DFT (r2SCAN) run on KCaSF in Pnma finished: density = 2.21 g/cm^3, energy above the lowest-energy combination of other phases = 96 meV atom⁻¹, cohesive energy of the solid = 4.29 eV atom⁻¹
DFT (r2SCAN) run on Ti4V2NiPd in Pmmm, neutral Ti vacancy (Vac(Ti)), Ti-rich finished: ΔE_f = 1.67 eV
DFT (r2SCAN) run on Co5Si3 in P63/mcm finished: heat of formation = -0.31 eV atom⁻¹
r2SCAN+rVV10 run on TiS2 (0001) surface in P63/mmc finished: IP = 6.77 eV
r2SCANh run on PbLu15W7TcO48 in P1 finished: net magnetic moment μ = 0.00 μ_B/atom
r2SCAN+U run on orthorhombic Fe2Mo3O12 finished: density = 3.49 g/cm^3, energy above the lowest-energy combination of other phases = -12 meV atom⁻¹
r2SCAN+rVV10 run on Y4C5 (110) surface in Pbam finished: surface energy γ = 1.33 J/m2
hybrid DFT (HSE06) run on Ti(SO4)(OH)2 in P21/c finished: computed min. direct gap = 4.76 eV
r2SCAN+U+rVV10 run on CuGeO3 in P21/m finished: density = 5.25 g/cm^3, energy above the lowest-energy combination of other phases = 45 meV atom⁻¹; vs measured: CuGeO3 (Pmma): density = 5.11 g/cm³
DFT (r2SCAN) run on Fe2VAl in P4/mmm finished: density = 6.96 g/cm^3, energy above the lowest-energy combination of other phases = 19 meV atom⁻¹, cohesive energy of the solid = 4.64 eV atom⁻¹
r2SCAN+rVV10 run on ZnIn3As3Se in R3m finished: density = 5.54 g/cm^3, energy above the lowest-energy combination of other phases = 38 meV atom⁻¹, cohesive energy of the solid = 3.13 eV atom⁻¹
DFT (r2SCAN) run on LaWN3 in Pna21, (111) surface finished: surface energy γ = 1.50 J/m2